Compound & Case & Functional & Remark & Result \\
\hline
dissociation of Si(CH$_{3}$)$_{2}$(OC(CF$_{3}$)(CHC(CF$_{3}$)(O)))* into Si(CH$_{3}$)(OC(CF$_{3}$)(CHC(CF$_{3}$)(O)))* and CH$_{3}$* on Ru(0001) & - & RPBE//rev-vdW-DF2 & - & intrinsic activation energy of the surface step, from the adsorbed reactant 0.30 eV \\
reaction MoH2Cp2* → MoH2(Cp)* + (Cp)* on Mo(110) precovered with 11.4 O per nm² & 1.75 nm² cell & rev-vdW-DF2 & this method missed its lab check on clean surfaces' barriers; the layer has a lower arrangement that the search missed; the barrier may be far too high, as the path may not begin at the reactant's lowest pose & intrinsic activation energy of the surface step, from the adsorbed reactant 1.90 eV; transition-state level on the energy profile, with the gas-phase reactant as zero -0.09 eV \\